I4mm BaSrTi2O6(110) [perovskite (100)] on Pm-3m KTaO3(100) / r2SCAN+rVV10 / work of separation (WoS) 1.18 J/m² / shortest nearest-neighbour distance across the interface 2.01 Å / dipole potential step across the interface 2.55 eV
Ti3AlC(100)/HfB2(10-11) / r2SCAN+rVV10 / work of separation (WoS) 4.09 J/m² / shortest nearest-neighbour distance across the interface 1.58 Å / contact potential 0.03 eV
NiMnSb(110)/InGaP2(100) [zincblende (110)] / r2SCAN+rVV10 (remark: this method failed a lab check: work of separation) / work of separation (WoS) 2.05 J/m²
Ti2GaC(0001)/YScO3(100) / r2SCAN+rVV10 (remark: this method failed a lab check: work of separation) / work of separation (WoS) 2.58 J/m²
Cu(001)/CaMoO4(112) interface / r2SCAN+rVV10 (remark: this method failed a lab check: a work of adhesion's change between two substrates) / interfacial cleavage energy 0.79 J/m² / adhesion energy W_ad (capped at twice the metal's surface energy) 0.79 J/m² / contact angle 127 degrees
AlB2-type YSi2(10-11)/Cu6Sn5(110) / r2SCAN+rVV10 / work of separation (WoS) 1.64 J/m² / shortest nearest-neighbour distance across the interface 2.28 Å / contact potential -0.22 eV
XeF4(11-1)/hexagonal CdSe(10-10) / r2SCAN+rVV10 / work of separation (WoS) 0.23 J/m² / shortest nearest-neighbour distance across the interface 2.50 Å / dipole potential step across the interface -0.23 eV
ilmenite-type CaSnO3(0001)/hexagonal MoS2(0001) / r2SCAN+rVV10 / work of separation (WoS) 0.46 J/m² / shortest nearest-neighbour distance across the interface 3.09 Å / dipole potential step across the interface -0.75 eV